Simulation summary

Within transition-state theory on optB88-vdW//r2SCAN+rVV10, triisobutylaluminium adsorbed on a full inhibitor layer of butanethiol (bound by BuSH → C4H9S* + ½ H2; 5.7 per nm²) on bare Ru(0001) surface (cell footprint 1.57 nm², gas pressure set to 10 Pa) (remark: not checked against measurements; with estimated vibrations) is found to have a log10 θeq of the intact molecule at 250 °C, neglecting reactions of -6.9.

Within r2SCAN+rVV10, (tert-butylimido)tris(dimethylamido)tantalum adsorbed on bare Cu(111) (1.48 nm² cell) is found to have a non-dissociative adsorption energy (negative if bound) of -2.03 eV.

Within transition-state theory on HSE06-D3(BJ)//r2SCAN+rVV10, RuO4 adsorbed on (2×1)-reconstructed Si₀.₅Ge₀.₅(100) with each dimer atom capped by one H (cell footprint 1.22 nm², gas pressure set to 10 Pa) (remark: not checked against measurements; a lower, reacted state exists; one random arrangement of the alloy) is found to have a log10 θeq of the intact molecule at 250 °C, neglecting reactions of -8.0.

Within r2SCAN+rVV10, Si2Cl6 adsorbed on a full inhibitor layer of aniline (bound by aniline → C6H6N* + ½ H2; 4.5 per nm²), less one molecule per cell, on clean TiN(100) (1.78 nm² surface unit cell) (remark: it binds more strongly between the inhibitors) is found to have a shortest distance from the molecule's Cl to an inhibitor's H of 3.00 Å, a Δz of the precursor's Si from the undisturbed layer's top heavy atom, positive above it of 2.8 Å and a sum of the Bader net atomic charges over the adsorbed molecule of -0.01 e.

The reaction [C2H3O2]* + HfCl4 → Cl* + [C2H3O2]HfCl3* at a full inhibitor layer of acetic acid (bound by AcOH + OH* → C2H3O2* + H2O; 4.5 per nm²), less one molecule per cell, on hydroxylated ZrO₂(-111) in the monoclinic phase, with 4.5 bridging OH/nm² (1.33 nm² surface unit cell) was studied in r2SCAN+rVV10 (remark: an unconfirmed saddle), where its transition-state Hf–O distance (reacting atoms) equals 2.23 Å, its transition-state Cl–Zr distance (reacting atoms) equals 3.65 Å, its transition-state Hf–Cl distance (reacting atoms) equals 2.47 Å and its transition-state O–Zr distance (reacting atoms) equals 2.94 Å.

Within optB88-vdW//r2SCAN+rVV10, the reaction C6H6N* + H2 → aniline + H* at a full inhibitor layer of aniline (bound by aniline + OH* → C6H6N* + H2O; 2.7 per nm²) on OH-terminated a-MoO₃ (4.1 OH/nm²) as a model for molybdenum native oxide (1.46 nm² surface unit cell) (remark: r2SCAN+rVV10 missed its lab check on layers' densities and losses; a structure isn't fully relaxed; one patch of a glass that a learned potential made) is found to have a ΔE, separated reactants → separated products of 1.42 eV and a by-product desorption energy of 0.97 eV.

The reaction Ru(cymene)(chd·H)* + H2 → RuH(cymene)(chd·H)* + H* (with that H on an atom that held the fragment) on amorphous SiO₂ at an OH density of 4.1 per nm² on which Ru(cymene)(chd) has bound as O-Ru(cymene)(chd·H)* by taking H from a surface O-H* (1.45 nm² surface unit cell) was studied in HSE06-D3(BJ)//r2SCAN+rVV10 (remark: not checked against measurements; a lower path may exist; one patch of a glass that a learned potential made; the precursor's own reaction is doubtful; the slab has a lower form), where its barrier height measured from the adsorbed state equals 1.02 eV and its ETS relative to the separated reactants equals 0.87 eV.

Within transition-state theory on ωB97M-V//r2SCAN+rVV10, the reaction MoO2(acac)* + H2 → MoHO2* + Hacac on amorphous Si3N4 with 4.3 NH2 and 4.3 NH per nm², carrying the product of N-H* + MoO2(acac)2 → N-MoO2(acac)* + Hacac (cell footprint 2.33 nm², gas pressure set to 10 Pa) (remark: not checked against measurements; its edge-sharing tetrahedra may be unusually reactive; one patch of a glass that a learned potential made; the precursor's own reaction is doubtful; the reference surface relaxed to a lower form; the slab has a lower form) is found to have an Arrhenius activation energy of the reaction from the adsorbed state at 250 °C of 1.56 eV, a log10 of the surface reaction rate constant relative to the adsorbed state, k in s⁻¹, T = 250 °C of -4.9, a log10 of the back-reaction rate constant in s⁻¹ at 250 °C of 7.6 and a log10 of the reactive sticking probability at 250 °C of -17.4.